HSE06 hybrid DFT run on Sc3Ir6AlGa20 (space group C2) finished: DOS within ~0.4 eV of E_F = 0.355 states/eV per atom
AM05 run on La2Pd4AgSi3 (space group P-4m2, No. 115), gold at the palladium position (Au_{Pd}) (site 2 of 3), 1 in every 16 substituted finished: DOS within ~0.4 eV of E_F = 0.563 states/eV per atom
DFT-LDA run on Ir2Rh2Zn2AlIn (space group P-42m) (remark: doubtful: it includes the strain energy of another functional's geometry) finished: formation energy referenced to the P-43m phases of IrRhZnAl and IrRhZnIn = 25.50 meV atom⁻¹
HSE06 hybrid DFT run on Heusler alloy TiRu2Ge, (110)-oriented surface, 10.6-Å-thick slab (remark: doubtful: it includes the strain energy of another functional's geometry) finished: surface energy σ = 2.70 J/m²
r2SCAN+SOC run on TiAu8 (space group I4/mmm, No. 139), neutral vacancy on the gold sublattice (V_{Au}) (next to 11 Au and 1 Ti), 27-atom simulation cell, Au-rich chemical potentials (remark: doubtful: it includes the strain energy of another functional's geometry) finished: energy of formation = 0.57 eV
DFT (PBEsol) run on MnPd14Ag (space group P4/mmm, No. 123), neutral oxygen interstitial (O_{i}), 32-atom supercell, referenced to the pure elements finished: energy of formation = 0.83 eV
HLE16 run on In2AlNP2 (space group Imm2), (010) surface, 7.9 Å film finished: VBM depth below vacuum = 5.73 eV
HSE06 hybrid DFT run on SrGeOSe2 (space group P212121, No. 19), (100)-oriented surface, 9.3-Å-thick slab finished: VBM depth below vacuum = 6.03 eV
DFT-LDA run on BaGa4O7 (space group C2/c, No. 15), neutral vacancy on the gallium sublattice (V_{Ga}) (site 2 of 2), supercell size: 24 atoms finished: net magnetic moment of the simulation cell (spin only) = 3 Bohr magnetons, maximum local spin moment = 0.656 Bohr magnetons
PET-OMAD-S (machine-learned potential) run on La3Mo2WN6 (space group C2/m, No. 12) finished: ΔH_f = -0.95 eV per atom
MACE-MPA-0 (machine-learned potential) run on RhAl2 (space group Fm-3m, No. 225) finished: G_VRH = 37.82 GPa, Hill-averaged Young's modulus = 102.5 GPa, elastic constant C11 = 152.0 GPa, elastic constant C12 = 101.3 GPa, elastic constant C44 = 49.42 GPa, VRH Poisson's ratio = 0.355
optPBE-vdW run on Zr2AlN (space group R-3m, No. 166) finished: computed bandgap = 0.00 eV